Formula  Case  Functional  ΔE_mix vs. isostructural 2D ZrSnSe4 and 2D HfSnSe4 [meV per atom]
HfZrSn2Se8  sheet  DFT (PBEsol)  0.121